Computed values

crystal  case  method  remark  log10 of the permeability in mol/(m s Pa) (dilute gas, 25 °C, median over 5 cells)  log10 of the permeability in mol/(m s Pa) (dilute gas, 200 °C, median over 5 cells)  log10 of the permeability in mol/(m s Pa) (dilute gas, 400 °C, median over 5 cells)  log10 of the permeability in mol/(m s Pa) (dilute gas, 900 °C, median over 5 cells)
vitreous La2Si2O7  one Ne atom  transition-state theory on PBE0-D3(BJ) on r2SCAN+rVV10 geometries  not checked against measurements; a learned potential made the glass; uncertain by an order of magnitude or more; a real film may be far more permeable; in some cells the energy may include a settling of the glass, or the top is approximate, as no saddle converged, or the gas only turns or shifts at the saddle  -40.1  -30.3  -25.4  -20.3